First-principles data

ZnHgTe2 [P3m1]
functional: GGA-PBE
lattice constant a: 4.524 Å
lattice constant c: 22.27 Å

Sn2HfSiO8 [P-1]
functional: WC
hole mass (harmonic mean over directions): 2.799 m_e

AlGaO3 [R32], neutral interstitial fluorine (F_i), 40-atom supercell, referenced to the pure elements
functional: SevenNet-0+D3(BJ) (machine-learned potential)
formation energy: 1.5 eV

CuAu-I GaAlAs2
functional: MACE-MPA-0 (machine-learned potential)
bulk modulus: 74 GPa

L10 ZnPt, (110) surface plane, 10.2-Å-thick slab
functional: LDA
work function: 4.8 eV

Sn3Ge2Si [P3m1]
functional: GGA-PBEsol
elastic constant C33: 104.3 GPa
elastic constant C44: 26.09 GPa
Poisson's ratio (Hill average): 0.278
Vickers hardness (empirical estimate): 4.147 GPa
longitudinal speed of sound in a polycrystal: 4.134 km/s
transverse speed of sound in a polycrystal: 2.293 km/s

Heusler SnFe2Ti
functional: MS2
density of states within about 0.4 eV of the Fermi level: 0.040 states/eV per atom

InSc2Y2N5 [I4mm], (110) surface plane, 7.0-Å-thick slab
functional: GGA-PBE
computed smallest direct gap: 0.940 eV